First-principles data

formula  symmetry  theory  result
ZnHfMoO₆ (zinc hafnium molybdenum oxide)  P1̄  r²SCAN  ΔE vs. competing phases 34 meV atom⁻¹; E_coh 5.95 eV atom⁻¹
YThFe₂Rh₂GeSi₃  P4mm  r²SCAN  bulk modulus K 144 GPa